Calculated properties

[LAK] ordered Ga0.75Al0.25Sb0.75As0.25 (space group Pm, monoclinic) (remark: doubtful: it includes the strain energy of another functional's geometry): alloy formation enthalpy from the Pm parent compounds Ga3AlAs4 and Ga3AlSb4 = 35.72 meV/atom